H12CrN4Cl2I (space group C2/m) by HSE06 hybrid DFT -> calculated widest gap near the Fermi level 4.120 eV, calculated gap between filled and empty levels 4.120 eV, largest spin moment on one atom 2.932 μB
zirconium tin sulfide (ZrSnS4) (space group #156), indium incorporated on the tin sublattice, substituted fraction x = 1/4 by r2SCAN+D3(BJ) -> substitution energy 0.73 eV
silicon(IV) oxide, (001)-oriented film, thickness ≈ 9 Å by SCAN -> calculated smallest direct gap 4.019 eV
ordered YSc1.5In0.5N3 (space group #6), neutral scandium vacancy (site 3 of 3), 36-atom supercell, referenced to the pure elements by DFT (PBE) -> formation energy 8.93 eV
ordered Zr0.25Ti0.75Si2 (space group #8), hafnium incorporated on the titanium sublattice (site 2 of 2), substituted fraction x = 1/6 by DFT (PBEsol) -> density of states within about 0.4 eV of the Fermi level 0.278 states/eV per atom
cadmium dichloride (space group #166), two-dimensional structure, 1-layer-thick film by r2SCAN+D4 -> ionization potential 8.37 eV
(10-10) WZ aluminium arsenide surface, film 6.9 angstroms in thickness by rev-vdW-DF2 -> ionization potential 5.59 eV [expt.: AlAs (F-43m): ionisation energy 6 eV]
(001) alpha-PbO2-type germanium(IV) oxide surface, film 4.8 angstroms in thickness by SevenNet-0 (machine-learned potential) -> surface energy 0.57 J/m2